Within DFT (LDA), cubic Laves phase Co2Ta is found to have a net magnetic moment μ of 0.08 μB/atom.

Rh2CrCa (No. 123) was studied in DFT (PBEsol), where its net magnetic moment μ equals 0.52 μB/atom.